Simulation summary

Crystal, Symmetry, Case, Method, Remark, Result
ordered Hf0.5Zr0.5O2, Pc, "pair made of Y incorporated on the Zr sublattice and the H interstitial, polar orthorhombic phase, Hf and Zr in alternate (001) planes, charge -2, atom: O with 2 Hf at 2.06 to 2.32 Å, 1 Zr at 2.21 Å, 1 Y at 2.22 Å and 3 O at 2.41 to 2.59 Å, 2.2 Å from the defect", PBEsol ΔSCF on r2SCAN geometries, such values missed their lab check, O 1s XPS chemical shift vs. the equivalent site in the defect-free crystal -0.40 eV; O 1s BE shift referenced to the mean over O sites in the pristine host -0.63 eV
amorphous indium gallium oxide with an atomic In:Ga ratio of 2:1, -, "O atom (neighbours In at 2.05 Å (which has 5 O), In at 2.13 Å (6 O), In at 2.17 Å (6 O)), defect-free, quenched sample 6", LAK ΔSCF on r2SCAN geometries, not checked against measurements; a learned potential made the glass, oxygen 1s core-level binding energy minus its mean value in the film without defects -0.21 eV
a-In–Ga–Zn–O with cation ratio In:Ga:Zn = 1:3:6, -, "O atom (neighbours Ga at 1.79 Å (which has 4 O), Zn at 1.91 Å (4 O), Zn at 1.94 Å (4 O)), defect-free, quenched sample 6", r2SCAN ΔSCF, not checked against measurements; a learned potential made the glass, oxygen 1s core-level binding energy minus its mean value in the film without defects 0.11 eV
Al2O3 on Si(001), -, O atom (bonded to 3 Al at 1.87 to 1.90 Å; 5.0 Å from the defect's centre; 4.5 Å into the amorphous Al2O3 from the other interface) at an O vacancy (charge +2; 6.7 Å into the amorphous Al2O3 from the interface) in a stack, HSE06 ΔSCF, atoms' shifts narrowly missed their lab check; one small model of the interface; includes a wider rearrangement of the stack; atoms move off their sites, "O 1s BE shift (reference: mean peak position inside the amorphous Al2O3, defect absent) 0.83 eV"
amorphous indium gallium oxide with an atomic In:Ga ratio of 3:1, -, "O atom (neighbours Ga at 1.87 Å (which has 4 O), Ga at 2.12 Å (5 O), In at 2.16 Å (4 O), In at 2.38 Å (5 O); 2.46 Å from the defect) at interstitial H (charge -1; as H on metal; nearest metals In at 1.9 Å, In at 2.0 Å, Ga at 2.7 Å, In at 3.2 Å and In at 3.2 Å)", LAK ΔSCF on r2SCAN geometries, "not checked against measurements; a learned potential made the glass; usually not the lowest form at this charge; includes a lasting rearrangement of the glass; without the cell's charged background, about 0.2 eV higher per unit of positive charge", oxygen 1s core-level binding energy minus its mean value in the film without defects 0.21 eV
amorphous InGaZnO4 capped with amorphous SiO2 (model no. 2), -, O atom (bonded to 2 Ga at 1.91 Å and 1 Sn at 2.02 Å; bonded to the added Sn; 4.0 Å into the amorphous InGaZnO4 from the interface) at Sn on Ga's site with added F (charge 0; 5.0 Å into the amorphous InGaZnO4 from the interface) in a stack, PBEsol ΔSCF on HSE06 geometries, atoms' shifts narrowly missed their lab check; one small model of the interface, "O 1s BE shift (reference: mean peak position inside the amorphous InGaZnO4, defect absent) 0.52 eV; O 1s core-level shift in the initial-state approximation, relative to the average for atoms inside the amorphous InGaZnO4 in the absence of the defect 0.35 eV; ΔBE(O 1s), final-state component, w.r.t. avg. BE inside defect-free a-InGaZnO4 0.17 eV"
clean (100)-oriented TiN surface, -, "O atom (in CO; bonded to C) of the adsorbed product of the step CCTBA → CO* + C11H10Co2O5* (CCTBA dissociates at its Co-C bond), coverage 0.86 per nm²", r2SCAN ΔSCF on r2SCAN+rVV10 geometries, not checked against measurements; the product may have lower forms, "ΔEB(O 1s) + Φ(adsorbate-free surface), relative to gaseous Co2(CO)6(HC≡CtBu), O bonded to C -3.55 eV; initial-state part of the O 1s shift (relative to O bonded to C in gaseous CCTBA, after adding the adsorbate-free surface's work function) -0.66 eV; final-state (screening) part of the O 1s shift (relative to O bonded to C in gaseous CCTBA, after adding the adsorbate-free surface's work function) -2.89 eV"
GeO2/Ge(001) structure after nitridation, -, O atom (bonded to 1 P at 1.64 Å and 1 Ge at 1.75 Å with an angle of 120°; bonded to the added P; 5.2 Å into the amorphous GeO2 from the interface) at a Ge dangling bond (backed by three O) with P in place of the Ge (charge 0; 5.1 Å into the amorphous GeO2 from the interface) in a stack, HSE06 ΔSCF, atoms' shifts narrowly missed their lab check; one small model of the interface, change in the same atom's O 1s binding energy on introducing the defect 0.25 eV
monoclinic HfO2, P21/c, "Si on Hf's site next to interstitial Li, charge -1, atom: O with 1 Si at 1.71 Å and 2 Hf at 2.06 to 2.12 Å, 1.7 Å from the defect", r2SCAN ΔSCF, such values missed their lab check, "O 1s XPS chemical shift vs. the equivalent site in the defect-free crystal 0.38 eV; O 1s BE shift referenced to the mean over O sites in the pristine host 0.14 eV; O 1s BE shift due to initial-state effects, relative to the same lattice site in the pristine bulk 0.18 eV; screening contribution to the O 1s binding-energy shift with respect to the corresponding site in the pristine crystal 0.20 eV"
a-In–Ga–Zn–O with cation ratio In:Ga:Zn = 2:1:2, -, "O atom (neighbours Ga at 1.91 Å (which has 4 O), Zn at 2.02 Å (4 O), Zn at 2.15 Å (4 O), In at 2.18 Å (5 O); 2.38 Å from the defect) at an O vacancy (charge +2; the missing O was bonded to 1 In, 1 Ga and 2 Zn; nearest metals Ga at 2.1 Å, Zn at 2.4 Å, In at 2.6 Å, Zn at 2.8 Å and In at 3.1 Å)", r2SCAN ΔSCF, "not checked against measurements; a learned potential made the glass; includes a lasting rearrangement of the glass; without the cell's charged background, about 0.2 eV higher per unit of positive charge", oxygen 1s core-level binding energy minus its mean value in the film without defects 1.08 eV
amorphous In-Ga-Zn oxide (In:Ga:Zn = 2:1:3), -, "O atom (neighbours Ga at 1.92 Å (which has 4 O), In at 2.24 Å (5 O), In at 2.24 Å (6 O), In at 2.27 Å (6 O); 1.68 Å from the defect) at an O vacancy with one H 3.7 Å away (charge +1; as H on metal; the missing O was bonded to 3 In and 2 Zn; the metals nearest to the vacant site are Zn at 2.2 Å, In at 2.2 Å, In at 2.3 Å, In at 2.5 Å and Zn at 2.5 Å)", HSE06 ΔSCF on r2SCAN geometries, "not checked against measurements; a learned potential made the glass; without the cell's charged background, about 0.2 eV higher per unit of positive charge", oxygen 1s core-level binding energy minus its mean value in the film without defects 0.14 eV
Mo(110)-(2×1) with 0.5 ML of O in threefold hollow sites, -, "O atom (in C13H17HfO; bonded to C and Hf, and to Mo of the surface) of reacted Hf(MeCp)2Me(OMe) (split into C13H17HfO (on Mo and O) and CH3 (on Mo)), coverage 0.55 per nm²", PBEsol ΔSCF on r2SCAN+rVV10 geometries, not checked against measurements; other products may be lower, "core-level O 1s binding-energy shift (relative to O bonded to C and Hf in gaseous Hf(MeCp)2Me(OMe), after adding the adsorbate-free surface's work function) 0.18 eV"
amorphous gallium zinc oxide with an atomic Ga:Zn ratio of 1:2, -, "O atom (neighbours Ga at 1.82 Å (which has 4 O), Ga at 1.89 Å (4 O), Ga at 1.91 Å (4 O); 2.5 Å from the defect) at an O vacancy (charge +2; the missing O was bonded to 2 Ga and 2 Zn; nearest metals Zn at 2.1 Å, Ga at 2.2 Å, Ga at 2.5 Å, Zn at 2.6 Å and Zn at 3.1 Å)", HSE06 ΔSCF on r2SCAN geometries, "not checked against measurements; a learned potential made the glass; includes a lasting rearrangement of the glass; without the cell's charged background, about 0.2 eV higher per unit of positive charge", oxygen 1s core-level binding energy minus its mean value in the film without defects 1.08 eV
amorphous In-Ga-Zn oxide (In:Ga:Zn = 2:3:1), -, O atom (of those within 4 Å) whose 1s level changes most at an O vacancy holding one H (charge +1), LAK ΔSCF on r2SCAN geometries, "not checked against measurements; a learned potential made the glass; without the cell's charged background, about 0.2 eV higher per unit of positive charge; some sites include a lasting rearrangement of the glass", "average O 1s binding energy shift of 24 sites with respect to the O average in the defect-free film 0.15 eV; O 1s binding energy minus its mean over O atoms in the defect-free film, lowest of 24 sites -0.44 eV; Eb(O 1s, highest of 24 sites) − Eb(O 1s, defect-free film mean) 0.88 eV; mean O 1s binding-energy shift of the 3 sites coordinated by 2 Ga and 1 Zn, referenced to the mean for O in the defect-free film 0.26 eV; mean O 1s binding-energy shift of the 3 sites coordinated by 2 In and 1 Ga, referenced to the mean for O in the defect-free film 0.08 eV; mean O 1s binding-energy shift of the 3 sites coordinated by 2 In and 2 Ga, referenced to the mean for O in the defect-free film 0.05 eV"
amorphous gallium zinc oxide with an atomic Ga:Zn ratio of 1:1, -, "O atom (neighbours Ga at 1.87 Å (which has 4 O), Ga at 1.93 Å (4 O), Zn at 1.97 Å (3 O), Ga at 2.19 Å (5 O); 3.08 Å from the defect) at interstitial H (charge -1; as H on metal; nearest metals Zn at 1.6 Å, Zn at 2.2 Å, Zn at 2.4 Å, Zn at 2.8 Å and Ga at 2.8 Å)", r2SCAN ΔSCF, "not checked against measurements; a learned potential made the glass; usually not the lowest form at this charge; includes a lasting rearrangement of the glass; without the cell's charged background, about 0.2 eV higher per unit of positive charge", oxygen 1s core-level binding energy minus its mean value in the film without defects 0.59 eV
HfO2-on-SiO2 dielectric stack on the (110) surface of silicon, -, O atom (bonded to 2 Si at 1.60 Å with an angle of 153°; 2.3 Å from the defect's centre; 1.9 Å into the amorphous SiO2 from the SiO2/HfO2 interface nearest the channel's lower face) at interstitial H (charge -1; 0.6 Å into the amorphous SiO2 from the SiO2/HfO2 interface nearest the channel's lower face) in a stack, PBEsol ΔSCF on HSE06 geometries, atoms' shifts narrowly missed their lab check; one small model of the interface, "change in the same atom's O 1s binding energy on introducing the defect -0.67 eV; initial-state contribution to the O 1s core-level shift relative to the same atom without the defect -0.75 eV; screening part of the defect-induced O 1s core-level shift (same atom, with vs. without the defect) 0.08 eV"
amorphous indium gallium oxide with an atomic In:Ga ratio of 1:5, -, "O atom (neighbours Ga at 1.77 Å (which has 4 O), Ga at 1.82 Å (3 O); 2.96 Å from the defect) at an O vacancy (charge 0; the missing O was bonded to 3 Ga; nearest metals Ga at 1.5 Å, Ga at 1.5 Å, Ga at 3.4 Å, Ga at 3.7 Å and Ga at 3.7 Å)", LAK ΔSCF on r2SCAN geometries, not checked against measurements; a learned potential made the glass; includes a lasting rearrangement of the glass, oxygen 1s core-level binding energy minus its mean value in the film without defects -1.39 eV
hexagonal La2O3, P-3m1, "pair made of Hf incorporated on the La sublattice and a vacant La site, charge -2, on the O site with 4 La at 2.37 to 2.45 Å, atom: O with 3 La at 2.29 to 2.32 Å, 2.5 Å from the defect", PBEsol ΔSCF on r2SCAN geometries, such values missed their lab check, O 1s XPS chemical shift vs. the equivalent site in the defect-free crystal -0.58 eV; O 1s BE shift referenced to the mean over O sites in the pristine host -0.45 eV
amorphous Al2O3 between TiN(001) electrodes, -, O atom (bonded to 3 Al at 1.73 to 1.82 Å; 2.7 Å from the defect's centre; 3.8 Å into the amorphous Al2O3 from the electrode's outer plane) at interstitial O (1.9 Å into the amorphous Al2O3 from the electrode's outer plane) in a stack, r2SCAN ΔSCF, "atoms' shifts narrowly missed their lab check; one small model of the interface; the stack has a lower, rebuilt form; includes a wider rearrangement of the stack", change in the same atom's O 1s binding energy on introducing the defect -0.41 eV
Mo(110)/m-HfO2(010)/Mo(110) MIM structure with 5.6 added oxygen atoms per nm², -, O atom (bonded to 2 Hf at 2.08 Å and 2 Mo at 2.27 to 2.41 Å; 2.4 Å from the defect's centre; 1.9 Å into the monoclinic HfO2(010) from the electrode's outer plane) at an O vacancy (4.3 Å into the monoclinic HfO2(010) from the electrode's outer plane) in a stack, PBEsol ΔSCF on r2SCAN geometries, atoms' shifts narrowly missed their lab check; one small model of the interface; a lower structure may be missing, "change in the same atom's O 1s binding energy on introducing the defect -0.02 eV; initial-state contribution to the O 1s core-level shift relative to the same atom without the defect 0.03 eV; screening part of the defect-induced O 1s core-level shift (same atom, with vs. without the defect) -0.05 eV"
amorphous indium zinc oxide with an atomic In:Zn ratio of 1:3, -, "O atom (of a hydroxyl; neighbours Zn at 2.06 Å (which has 4 O), In at 2.16 Å (5 O), In at 2.30 Å (6 O); H at 1.019 Å; 1.02 Å from the defect) at interstitial H (charge +1; as a hydroxyl; nearest metals Zn at 2.3 Å, Zn at 2.4 Å, In at 2.6 Å, In at 2.8 Å and In at 2.9 Å)", LAK ΔSCF on r2SCAN geometries, "a learned potential made the glass; without the cell's charged background, about 0.2 eV higher per unit of positive charge", oxygen 1s core-level binding energy minus its mean value in the film without defects 1.68 eV
baddeleyite (O2Zr), -, "pair made of Ti incorporated on the Zr sublattice and interstitial O, charge 0, atom: O with 1 O at 1.48 Å and 3 Zr at 2.12 to 2.71 Å, part of the defect", r2SCAN ΔSCF, such values missed their lab check, O 1s BE shift referenced to the mean over O sites in the pristine host 1.99 eV; O 1s initial-state CLS vs. site-averaged O in the defect-free host 1.88 eV; screening contribution to the O 1s binding-energy shift vs. the oxygen site average in the pristine crystal 0.11 eV
a-In–Ga–Zn–O with cation ratio In:Ga:Zn = 3:2:1, -, "O atom (neighbours Ga at 1.91 Å (which has 5 O), In at 2.12 Å (6 O), In at 2.22 Å (6 O), In at 2.45 Å (6 O)), defect-free, quenched sample 7", LAK ΔSCF on r2SCAN geometries, not checked against measurements; a learned potential made the glass, oxygen 1s core-level binding energy minus its mean value in the film without defects -0.18 eV
a-In–Ga–Zn–O with cation ratio In:Ga:Zn = 2:1:1, -, "random atom, defect-free", LAK ΔSCF on r2SCAN geometries, not checked against measurements; a learned potential made the glass, "average O 1s binding energy shift of 64 sites with respect to the O average in the defect-free film 0.00 eV; O 1s binding energy minus its mean over O atoms in the defect-free film, lowest of 64 sites -0.77 eV; Eb(O 1s, highest of 64 sites) − Eb(O 1s, defect-free film mean) 1.01 eV; site-to-site variation (1σ) in the O 1s core-level shift across 64 sites 0.38 eV"